At the HSE level, Ga substituting for Cd in Cs$_{2}$Cd$_{2}$AsBi in P4mm, tetragonal (site fraction 1/8) shows a D(E) averaged from about 0.4 eV below to about 0.4 eV above E$_{F}$ of 0.072 states/eV per atom.
According to PET-MAD-S 1.6 (machine-learned potential), Si substituting for As in In$_{2}$AsSb in P4/nmm, tetragonal (site fraction 1/8) has a substitution energy E$_{sub}$ of 1.01 eV.
According to WC, Cd$_{6}$S$_{5}$Te in C2, monoclinic has an effective mass of electrons of 0.10 m_e.
According to HSE, a neutral Cl vacancy (next to 1 Cd and 2 Mg) in a sheet of MgCd2Cl6 (27-atom cell) has a z$_{max}$ − z$_{min}$ of the atomic positions of 3.089 Å, an average outward relaxation of the first-neighbor shell around the defect of 0.031 Å and a displacement d$_{max}$ of the most displaced host atom of 0.659 Å.
According to PBEsol+DMFT, a (001) slab of Nb$_{2}$Cu (thickness of about 9 Å, with substitution of the outermost Nb by Cr) has a maximum long-time d-shell magnetic moment in the paramagnetic phase of 2.833 μB and a max. d-shell μ$_{inst}$ of 3.311 μB.
According to r²SCAN, Sc$_{4}$ZrPd$_{5}$ in P4/mmm, tetragonal has a formation energy of -0.85 eV atom⁻¹.
At the HSE level, Y substituting for Ta in Ta$_{2}$O$_{5}$ in Pmmn, orthorhombic (dopant: Y, 25%) shows a calculated widest gap in the density of states around E$_{F}$ of 3.082 eV and a calculated occupied-unoccupied gap of 3.082 eV. When undoped Ta2O5 (phase not stated) is measured, the band gap is 3.9 eV.
At the HSE level, Mn substituting for Nb in TiTa6Nb2 in P-3m1 (1 in 8) (remark: doubtful) shows a substitution energy E$_{sub}$ of 1.72 eV.